Computed values

Crystal	Space group	System	Theory	Remark	Surface energy [J m⁻²]
ScCuGe	P-62m	(20-21) facet	r2SCAN	-	1.52
TbBiCu2O2S2	P4mm	(001) facet	r2SCAN	may be polar	0.75
Mg9Zn3As4Te6	P3m1	(11-21) facet	r²SCAN+rVV10	-	0.73
ZrNi4Sn	F-43m	(100) surface	r2SCAN	-	1.77
Zr6CuAu2	I4/mmm	(109) facet	r2SCAN	-	1.62
Hf8C4N3	C2/m	(001) facet	r²SCAN+rVV10	-	2.15
CaGdPt2	P4/mmm	(111) facet	r2SCAN	-	1.05
Tm3Pt2Ga9	Immm	(112) facet	r2SCAN	-	1.23
Ga2Nb5O10	Amm2	(100) facet	r2SCAN	-	0.14
TlCuZn12S14	R3	(3-2-18) facet	r2SCAN	-	0.54
CsAgZrS3	P2_1/m	(210) facet	r²SCAN+rVV10	-	0.50
Gd2YO3BrF2	P-3m1	(10-13) facet	r²SCAN+rVV10	-	0.78
CaYZn4	Imm2	(121) facet	r2SCAN	-	1.04
ZnBe4Se4S	P2_1	(30-4) facet	r²SCAN+rVV10	-	0.63
TiTa2C2	R-3m	(01-18) facet	r2SCAN	-	2.73
Ca5Au2Tl4	Pbam	(310) surface	r2SCAN	-	0.78
Ru2NbAl	Fm-3m	(111) surface	r2SCAN	-	3.33
ZnNiSi2O6	C2/c	(130) surface	r²SCAN+U	-	1.05
DyNbO4	I4_1/a	(101) facet	r2SCAN	-	1.26
Cu2In2O5	Pna2_1	(110) facet	r²SCAN+U+rVV10	-	1.42
Pt3InSn5	C2/m	(021) facet	r2SCAN	-	0.71
Nb14Pd7Mo8Se8S32	R3m	(0001) facet	r2SCAN	-	0.21
Rb5Ga12Ge14As8	F-43m	(111) facet	r²SCAN+rVV10	-	0.59
Ca2Zr3O8	P-1	(02-1) facet	r2SCAN	-	0.90